Calculated properties

According to r2SCAN+rVV10, La4BiTeS2 [Imma] has a DOS(E$_F$) of 0.50 per eV per atom.
At the r2SCAN level, orthorhombic FeMnY [Imma, #74] shows a DOS(E$_F$) of 1.20 per eV per atom.
According to r2SCAN, orthorhombic Rh$_2$Sr$_3$Zn$_3$ [Pnma, #62] has a DOS(E$_F$) of 0.51 per eV per atom.
According to r2SCAN+rVV10, Am2Se2S [Cmcm] has a DOS(E$_F$) of 0.86 per eV per atom.
At the r2SCAN level, MgNiIn3 [P21/m] shows a DOS(E$_F$) of 0.34 per eV per atom.
According to r2SCAN, tetragonal Ga$_4$La$_2$Pt$_3$Sc [P$\bar{4}$m2, #115] has a DOS(E$_F$) of 0.60 per eV per atom.
According to r2SCAN, La3Zn3Al2 [Cmcm] has a DOS(E$_F$) of 0.61 per eV per atom.
According to r2SCAN, orthorhombic CaLaPt [Amm2, #38] has a DOS(E$_F$) of 0.76 per eV per atom.
According to r2SCAN, monoclinic InRh$_2$Y$_2$ [C2/c, #15] has a DOS(E$_F$) of 0.60 per eV per atom.
According to r2SCAN, orthorhombic B$_2$BaRh$_2$ [Fddd, #70] has a DOS(E$_F$) of 0.23 per eV per atom.
At the r2SCAN level, orthorhombic AlMg$_4$Sc$_3$ [Immm, #71] shows a DOS(E$_F$) of 0.68 per eV per atom.
According to r2SCAN, orthorhombic Ge$_2$Pd$_3$Pt$_3$ [Pmmm, #47] has a DOS(E$_F$) of 0.31 per eV per atom.
According to r2SCAN, orthorhombic Al$_3$CuLa$_2$ [Fmmm, #69] has a DOS(E$_F$) of 0.82 per eV per atom.
According to r2SCAN, orthorhombic C$_2$Cl$_5$Pu$_4$ [Immm, #71] has a DOS(E$_F$) of 0.47 per eV per atom.
At the r2SCAN level, monoclinic CuSe$_2$ [C2/m, #12] shows a DOS(E$_F$) of 0.49 per eV per atom.
According to r2SCAN, D019 TiCo3 [P63/mmc] has a DOS(E$_F$) of 1.06 per eV per atom.
According to r2SCAN, tetragonal AuTiZn$_6$ [P4/mmm, #123] has a DOS(E$_F$) of 0.32 per eV per atom.
According to r2SCAN, triclinic Au$_2$Pd$_8$S [P$\bar{1}$, #2] has a DOS(E$_F$) of 0.50 per eV per atom.
At the r2SCAN level, orthorhombic PdRh$_3$Sn$_2$ [Pmc2$_1$, #26] shows a DOS(E$_F$) of 0.50 per eV per atom.
According to r2SCAN+rVV10, monoclinic CrSeTe [P2$_1$/m, #11] has a DOS(E$_F$) of 0.42 per eV per atom.
At the r2SCAN level, cubic Mn$_2$Ta [Fd$\bar{3}$m, #227] shows a DOS(E$_F$) of 0.87 per eV per atom.
At the r2SCAN level, Th2Ni17-type Fe$_{17}$Lu$_2$ [P6$_3$/mmc, #194] shows a DOS(E$_F$) of 0.53 per eV per atom.
According to r2SCAN+rVV10, orthorhombic Bi$_3$HfZr$_2$ [Cmcm, #63] has a DOS(E$_F$) of 0.54 per eV per atom.
At the r2SCAN level, tetragonal MoTa$_4$ [I4/m, #87] shows a DOS(E$_F$) of 1.02 per eV per atom.